Task: estimate the r²SCAN+D3(BJ) result for a 2D sheet of Hf3ZrS5Se3 in Pm (2 layers).
Answer: EA 5.22 eV

Task: estimate the LDA result for a (100)-oriented film of hafnium(IV) oxide (HfO2) (about 9 Å thick, with Sn for the outermost Hf).
Answer: EA 5.51 eV

Task: estimate the HSE06 result for a 2D sheet of ScSbSeTe2.
Answer: EA 3.99 eV

Task: estimate the BLYP+D3 result for the (010) surface of InGaAlP3 in Imm2 (7.9 Å film).
Answer: EA 3.62 eV

Task: estimate the PBE+D3 result for a (0001) slab of phenacite-type trigermanium tetranitride (4.7 Å film).
Answer: EA 5.57 eV

Task: estimate the HSE06@PBE result for a (010) slab of Li4SiGeO6 in Cm (9.5 Å film).
Answer: EA 1.41 eV

Task: estimate the r²SCAN result for a (10-10) slab of thallium pyrovanadate (Tl4V2O7) in P-3m1 (5.3 Å film).
Answer: EA 3.19 eV

Q: What does r²SCAN give for the (100) surface of AlGa2N3 in Imm2 (4.7 Å film)?
A: The EA is 3.85 eV.

Q: What does HSE06@PBE give for a (010) slab of LiSbSe2 in Cm (5.7 Å film)?
A: The EA is 4.10 eV.

Task: estimate the HSE06 result for a (11-20) slab of In2AlNP2 in P3m1 (7.7 Å film).
Answer: EA 4.14 eV

Q: What does rev-vdW-DF2 give for a sheet of alpha-PbO in P4/nmm (2 layers)?
A: The EA is 2.48 eV.

Task: estimate the r²SCAN result for a (110) slab of c-elemental silicon (5.8 Å film, hydrogen-capped).
Answer: EA 3.30 eV

Q: What does HSE03 give for a 2D sheet of GeSSe in P3m1 (2 layers)?
A: The EA is 5.86 eV.

Task: estimate the GGA-PBE result for a (010) slab of InGaAlAs3 in Imm2 (4.2 Å film).
Answer: EA 3.87 eV

Q: What does GGA-PBE give for a (11-20) slab of GaAlN2 in P3m1 (7.9 Å film) (remark: doubtful: the cell isn't fully relaxed)?
A: The EA is 3.66 eV.

Q: What does LDA give for a (100) slab of GeSc2SeTe3 in Imm2 (14.5 Å film)?
A: The EA is 4.58 eV.

Q: What does GGA-PBE give for a (11-20) slab of CuPt-ordered InAlP2 in R3m (6.1 Å film)?
A: The EA is 4.78 eV.

Task: estimate the LDA result for a 2D sheet of platinum disulphide (PtS2) in P-3m1 (2 layers).
Answer: EA 5.00 eV

Q: What does WC give for a sheet of Ge4Se3S?
A: The EA is 3.52 eV.

Task: estimate the vdW-DF-cx result for a (10-10) slab of 2H-aluminum monophosphide (6.7 Å film).
Answer: EA 4.03 eV

Task: estimate the PBE+D3(BJ) result for a sheet of BiSbSTe2 in R3m (2 layers) (remark: doubtful).
Answer: EA 4.36 eV

Q: What does GGA-PBE give for a (110) film of CsI (about 11 Å thick, with Tl for the outermost Cs)?
A: The EA is 3.04 eV.

Q: What does PBE0@PBE give for a (11-20) slab of wurtzite zinc monoselenide (7.9 Å film)?
A: The EA is 3.01 eV.
In the lab, ZnSe (F-43m) shows an electron affinity of 4.09 eV (300 K).

Task: estimate the GGA-PBE result for a (010) slab of MgZnO2 in Cm (6.5 Å film).
Answer: EA 3.52 eV